Computed values

We ran DFT (r2SCAN) on La2Mg4NiAu (Amm2) and found that its mean atomic volume is 24 Å^3/atom.
When TlCu3Br8 (No. 6) is calculated with r2SCAN+U+rVV10, the D(EF) is 0.35 per eV per atom.